{"compound": "corundum-type Ga2O3", "method": "r²SCAN", "calculated energy gap [eV]": 3.5, "experimental value": "band gap = 5.1 eV (α, corundum)"}